compound; space group; method; theoretical minimum direct energy gap [eV]
In2GaP3; P3m1, no. 156; PBE+D3(BJ); 0.585